Computed values

Calculations on gaseous CHI⁺ (doublet, cation of: iodomethylene) with ωB97X-D3(BJ) yield an internuclear separation R(C–H) of 1.093 angstrom, an internuclear separation R(C–I) of 1.881 angstrom and an angle H-C-I of 136 degrees.

With RPBE, we obtain for Th at the Σ5 (210)[001] symmetric tilt grain boundary in fcc Ir (one solute atom per 0.83 nm²) (remark: the same calculation in r2SCAN missed its lab check) a ΔE_seg for the most stable segregation site, bulk Ir substitutional reference (negative = attractive) of -2.80 eV.

Calculations on HCl adsorbed on aminated monoclinic HfO2(001), with 3.8 bridging NH2 and 3.8 bridging OH per nm² (coverage 0.95 per nm², intact) with r²SCAN+rVV10 (remark: the surface is metastable, as it has a lower form; at best metastable, as a reacted form is lower in r2SCAN+rVV10) yield a shortest donor-H-to-acceptor distance in Cl-H···O hydrogen bonds from the adsorbate of 1.73 angstrom and a largest-magnitude change in Cl-H bond length on adsorption (signed) of 0.048 angstrom.

Calculations on the adsorbed product of the step O-ZnEt* + H2O → O-Zn(OH)* + C2H6 (earlier: ZnEt2 binds at O-H and loses Et as C2H6) on amorphous InGaZnO4 with 6.9 OH per nm² (coverage 0.86 per nm²) with r²SCAN on r²SCAN+rVV10 geometries (remark: one small patch, and a learned potential made the glass; the surface is metastable, as it has a lower form; the product may have lower forms) yield an adsorption-induced vacuum level shift ΔE_vac (relative to the surface without adsorbate) of -0.01 eV.

Calculations on an O vacancy plus 2 F near the a-SiO2/a-InGaZnO4 heterointerface, model 2 (1.8 Å into the a-SiO2 from interface 2) with HSE06 (remark: one site in one model; not checked against measurements) yield an energy required to remove 2 F as free atoms, with the charge staying at 0 of 9.54 eV, an E_bind(2 F) referenced to free atoms, positive for binding, at EF = EV of a-InGaZnO4 of 3.95 eV, a binding energy of 2 F relative to free atoms (positive = bound), with the Fermi level at midgap of amorphous InGaZnO4 of 6.58 eV and an Eb relative to 2 free F atoms (positive if bound), EF at the CBM of a-InGaZnO4 of 9.20 eV.

Calculations on an isolated pair of neutral Y and Bi atoms (lowest electronic state found, relative to the separate atoms) with scalar-relativistic MP2 (remark: not checked against measurements; lacks spin-orbit coupling, which matters here; less sure, as one determinant describes the pair poorly) yield an interatomic potential at 1.8 Å of 13.28 eV.

With rev-vdW-DF2, we obtain for CHCHCHCCH on Cu(111) (remark: this method missed its lab check) an E_form using CH4 gas and H2 gas as references of 7.35 eV.

With optB88-vdW//rev-vdW-DF2, we obtain for CC(C)NH2* → CCNH2* + C* on Co(0001) (remark: the same calculation in rev-vdW-DF2 missed its lab check) an activation energy from the adsorbed reactant of 1.13 eV.

Calculations on an O atom (neighbours In at 2.15 Å (which has 5 O), In at 2.25 Å (6 O), In at 2.30 Å (5 O), In at 2.44 Å (6 O); 2.31 Å from the defect) at interstitial H (charge -1; as H on metal; nearest metals In at 1.7 Å, In at 1.9 Å, In at 2.7 Å, In at 2.8 Å and In at 3.4 Å) in amorphous indium-zinc oxide (1:1 In:Zn) with LAK ΔSCF on r²SCAN geometries (remark: not checked against measurements; a learned potential made the glass; usually not the lowest form at this charge; without the cell's charged background, about 0.2 eV higher per unit of positive charge) yield an O 1s chemical shift in binding energy, referenced to the average of all O sites in the defect-free film of -0.18 eV.

Calculations on the aqueous conversion of [YF4(H2O)3]⁻ (distorted capped trigonal prismatic, singlet) to [YF4(H2O)2]⁻ (octahedral, singlet) (balanced by liquid water) with ωB97M-V/SMD//B3LYP-D4 with no outer waters (remark: not checked against measurements) yield a ΔG°(25 °C) of -15.9 kJ/mol.

Calculations on the CO⁺ + RuH(CO)2 + 2e⁻ fragmentation channel of gas-phase RuH(CO)3 under electron impact with CCSD(T)//ωB97X-D3(BJ) (remark: not checked against measurements) yield an Eth (thermochemical, 0 K) of 15.56 eV.

Calculations on a two-atom system of uncharged Nb and Cs in free space (putative electronic ground state) with scalar-relativistic r²SCAN yield an energy spacing of the two most stable electronic configurations identified at an interatomic distance of 0.4 Å of 0.19 eV, an energy spacing of the two most stable electronic configurations identified at an interatomic distance of 0.6 Å of 0.45 eV, an energy spacing of the two most stable electronic configurations identified at an interatomic distance of 0.7 Å of 0.02 eV, an energy spacing of the two most stable electronic configurations identified at an interatomic distance of 0.9 Å of 0.46 eV, an energy spacing of the two most stable electronic configurations identified at an interatomic distance of 1 Å of 0.30 eV and an energy spacing of the two most stable electronic configurations identified at an interatomic distance of 1.1 Å of 0.13 eV.